First-principles data

Ba3Ni2Sb4 in C2/m, no. 12 by r2SCAN+rVV10 → bulk resistivity times mean free path along the axis where the product is largest 150 ×10⁻¹⁶ Ω m²
Mg2Ni3Si in P6_3/mmc, no. 194 by r2SCAN meta-GGA → bulk resistivity times mean free path along the axis where the product is largest 24.5 ×10⁻¹⁶ Ω m²
Ga2NiSr2 in C2/m, no. 12 by r2SCAN meta-GGA → bulk resistivity times mean free path along the axis where the product is largest 46.6 ×10⁻¹⁶ Ω m²
Ga8Sc2Zn in P4/mmm, no. 123 by r2SCAN meta-GGA → bulk resistivity times mean free path along the axis where the product is largest 12.8 ×10⁻¹⁶ Ω m²
Au2La2Sb in P4/mbm, no. 127 by r2SCAN+rVV10 → bulk resistivity times mean free path along the axis where the product is largest 26.2 ×10⁻¹⁶ Ω m²
Cu3SiSr2 in Pmm2, no. 25 by r2SCAN meta-GGA → bulk resistivity times mean free path along the axis where the product is largest 30.2 ×10⁻¹⁶ Ω m²
BiPd2Se3 in P-3m1, no. 164 by r2SCAN meta-GGA → bulk resistivity times mean free path along the axis where the product is largest 22.9 ×10⁻¹⁶ Ω m²
AgCa3Ga3Sn2 in P-62m, no. 189 by r2SCAN meta-GGA → bulk resistivity times mean free path along the axis where the product is largest 37.5 ×10⁻¹⁶ Ω m²
Bi2O8RuY in Cmmm, no. 65 by r2SCAN meta-GGA → bulk resistivity times mean free path along the axis where the product is largest 112 ×10⁻¹⁶ Ω m²
AgCeMg in P-62m, no. 189 by r2SCAN meta-GGA → bulk resistivity times mean free path along the axis where the product is largest 30.7 ×10⁻¹⁶ Ω m², degree of spin polarization of the current -23 %
CrTaTi in Imma, no. 74 by r2SCAN meta-GGA → bulk resistivity times mean free path along the axis where the product is largest 15.0 ×10⁻¹⁶ Ω m²
Ni2O6PbTl2 in C2/m, no. 12 by r2SCAN+U → bulk resistivity times mean free path along the axis where the product is largest 64.7 ×10⁻¹⁶ Ω m², degree of spin polarization of the current 26 %
DyHg3 in P6_3/mmc, no. 194 by r2SCAN meta-GGA → bulk resistivity times mean free path along the axis where the product is largest 15.2 ×10⁻¹⁶ Ω m²
In2Ni9Zr in R-3m, no. 166 by r2SCAN meta-GGA → bulk resistivity times mean free path along the axis where the product is largest 14.8 ×10⁻¹⁶ Ω m², degree of spin polarization of the current 6 %
Ta5NbC4 in C2/m by r2SCAN meta-GGA → bulk resistivity times mean free path along the axis where the product is largest 37.0 ×10⁻¹⁶ Ω m²
Ca4Pd2Pt in R-3m by r2SCAN meta-GGA → bulk resistivity times mean free path along the axis where the product is largest 22.2 ×10⁻¹⁶ Ω m²
Ag6Mg2Sn in C2/m, no. 12 by r2SCAN meta-GGA → bulk resistivity times mean free path along the axis where the product is largest 14.5 ×10⁻¹⁶ Ω m²
ThPt2Ge2 in P4/nmm by r2SCAN meta-GGA → bulk resistivity times mean free path along the axis where the product is largest 35.2 ×10⁻¹⁶ Ω m²
NiSn2Ti5 in Pm, no. 6 by r2SCAN meta-GGA → bulk resistivity times mean free path along the axis where the product is largest 224 ×10⁻¹⁶ Ω m²
BaScAu in P4/nmm by r2SCAN meta-GGA → bulk resistivity times mean free path along the axis where the product is largest 35.0 ×10⁻¹⁶ Ω m²
Ba2Sb in Cmcm, no. 63 by r2SCAN+rVV10 → bulk resistivity times mean free path along the axis where the product is largest 136 ×10⁻¹⁶ Ω m², degree of spin polarization of the current 20 %
Ge2Pd3Sr in Imma, no. 74 by r2SCAN meta-GGA → bulk resistivity times mean free path along the axis where the product is largest 25.5 ×10⁻¹⁶ Ω m²
Au4Ba3Ca4 in Immm, no. 71 by r2SCAN meta-GGA → bulk resistivity times mean free path along the axis where the product is largest 31.4 ×10⁻¹⁶ Ω m²
MnSe2 in R-3m, no. 166 by r2SCAN+rVV10 → bulk resistivity times mean free path along the axis where the product is largest 61.8 ×10⁻¹⁶ Ω m², degree of spin polarization of the current 98 %
Sr4Ga3Al in Pmm2 by r2SCAN meta-GGA → bulk resistivity times mean free path along the axis where the product is largest 50.2 ×10⁻¹⁶ Ω m²
BiCoLa2Y in P4/mmm, no. 123 by r2SCAN+rVV10 → bulk resistivity times mean free path along the axis where the product is largest 28.6 ×10⁻¹⁶ Ω m²
CeGeTi in P4/nmm, no. 129 by r2SCAN meta-GGA → bulk resistivity times mean free path along the axis where the product is largest 21.2 ×10⁻¹⁶ Ω m², degree of spin polarization of the current -13 %
CaCo2PSi in I4mm, no. 107 by r2SCAN meta-GGA → bulk resistivity times mean free path along the axis where the product is largest 16.6 ×10⁻¹⁶ Ω m²
Hf3Zr3FeSn2 in P-62m by r2SCAN meta-GGA → bulk resistivity times mean free path along the axis where the product is largest 56.5 ×10⁻¹⁶ Ω m²
Pd8ScSn2 in Immm, no. 71 by r2SCAN meta-GGA → bulk resistivity times mean free path along the axis where the product is largest 22.4 ×10⁻¹⁶ Ω m²
Ga2GeSr2 in C2/m, no. 12 by r2SCAN meta-GGA → bulk resistivity times mean free path along the axis where the product is largest 170 ×10⁻¹⁶ Ω m²
HfNiPdRh in Pmmm, no. 47 by r2SCAN meta-GGA → bulk resistivity times mean free path along the axis where the product is largest 16.2 ×10⁻¹⁶ Ω m², degree of spin polarization of the current -16 %